DFT results

PBE+D3(BJ) run on TiPb2S6 (P-3m1), +0.75% biaxial strain in the (0001) plane finished: out-of-plane strain ε⊥ for the (0001) orientation = -0.859 %
rev-vdW-DF2 run on ScGe2SbTe5 (P3m1), +2.4% biaxial strain in the (0001) plane finished: out-of-plane strain ε⊥ for the (0001) orientation = -1.948 %
PBE run on BaFe2Al9 (P6/mmm), -1.5% biaxial strain in the (0001) plane finished: out-of-plane strain ε⊥ for the (0001) orientation = 1.199 %
PBEsol run on SrMn2As2 (P-3m1), +2% biaxial strain in the (0001) plane (remark: not the ground state) finished: out-of-plane strain ε⊥ for the (0001) orientation = -1.108 %
PBE run on Cs3Sb2I9 (P-3m1), +0.8% biaxial strain in the (0001) plane finished: out-of-plane strain ε⊥ for the (0001) orientation = -0.572 %
PBEsol run on Cd2Zn3S4Se (R3m), -1.2% biaxial strain in the (0001) plane finished: out-of-plane strain ε⊥ for the (0001) orientation = 0.840 %
rev-vdW-DF2 run on 1T-TiSe2, +0.8% biaxial strain in the (0001) plane finished: out-of-plane strain ε⊥ for the (0001) orientation = -0.447 %
r2SCAN run on ilmenite-type MnSnO3, -0.75% biaxial strain in the (0001) plane finished: out-of-plane strain ε⊥ for the (0001) orientation = 0.777 %
PBEsol run on corundum-type Ga2O3, +3% biaxial strain in the (0001) plane finished: out-of-plane strain ε⊥ for the (0001) orientation = -2.205 %
PBE run on wurtzite ZnSe (P63mc), -1% biaxial strain in the (0001) plane finished: out-of-plane strain ε⊥ for the (0001) orientation = 0.559 %
PBEsol run on Ti5C2N3 (R-3m), +2% biaxial strain in the (0001) plane finished: out-of-plane strain ε⊥ for the (0001) orientation = -1.094 %
PBE run on CuPt-ordered Ga2PAs, +2.25% biaxial strain in the (0001) plane finished: out-of-plane strain ε⊥ for the (0001) orientation = -0.896 %
PBEsol run on Ga3AlN4 (P3m1), +2% biaxial strain in the (0001) plane finished: out-of-plane strain ε⊥ for the (0001) orientation = -1.005 %
PBEsol run on Cd4S2SeTe (R3m), -1% biaxial strain in the (0001) plane finished: out-of-plane strain ε⊥ for the (0001) orientation = 0.893 %
PBE run on MnCoP (P-62m), -1.2% biaxial strain in the (0001) plane finished: out-of-plane strain ε⊥ for the (0001) orientation = 1.070 %
PBE run on Ga2AlNAs2 (P3m1), -0.75% biaxial strain in the (0001) plane finished: out-of-plane strain ε⊥ for the (0001) orientation = 0.383 %
PBE+D3(BJ) run on O1-NiO2, +0.5% biaxial strain in the (0001) plane finished: out-of-plane strain ε⊥ for the (0001) orientation = -0.353 %
PBE run on Cs6OBr4 (R-3c), -1.6% biaxial strain in the (0001) plane finished: out-of-plane strain ε⊥ for the (0001) orientation = 0.817 %
PBE run on A7 Sb, +3.6% biaxial strain in the (0001) plane finished: out-of-plane strain ε⊥ for the (0001) orientation = -3.619 %
PBEsol run on WMoN2 (P63/mmc), +0.8% biaxial strain in the (0001) plane finished: out-of-plane strain ε⊥ for the (0001) orientation = -0.478 %
PBEsol run on YAl3Ga2N6 (P3m1), -1.2% biaxial strain in the (0001) plane finished: out-of-plane strain ε⊥ for the (0001) orientation = 0.386 %
PBEsol run on Hg5S3SeTe (R3m), -3% biaxial strain in the (0001) plane finished: out-of-plane strain ε⊥ for the (0001) orientation = 2.832 %
PBE+D3(BJ) run on Mo2SSe3 (P3m1), -0.75% biaxial strain in the (0001) plane finished: out-of-plane strain ε⊥ for the (0001) orientation = 0.289 %
r²SCAN+D3(BJ) run on Ga8Se5S3 (P3m1), -0.5% biaxial strain in the (0001) plane finished: out-of-plane strain ε⊥ for the (0001) orientation = 0.260 %